DFT results

Calculations on a neutral Zn vacancy in ZnTiN2 (space group I-42d) (40-atom cell) with WC yield a computed max. energy gap near E_F of 1.557 eV and a computed E_gap (HOMO-LUMO) of 0.000 eV.
With hybrid DFT (HSE06), we obtain for substitutional silver on the aluminum site in AlScO3 perovskite (space group Pnma) (1 of 8 replaced) a computed max. energy gap near E_F of 3.333 eV, a computed E_gap (HOMO-LUMO) of 2.185 eV, a total spin moment per cell of 2 μB and a max. atomic spin moment m_s of 0.883 μB.
With DD-RSH-CAM, we obtain for substitutional gold on the aluminum site in calcium titanate-type Al2MgO4 (1 of 12 replaced) (remark: doubtful) a computed max. energy gap near E_F of 3.935 eV.
With vdW-DF2, we obtain for Cr substituting for Mg (4-fold site) in Mg3BN3 (space group P63/mmc) (1 in 18) (remark: doubtful) a computed max. energy gap near E_F of 0.310 eV.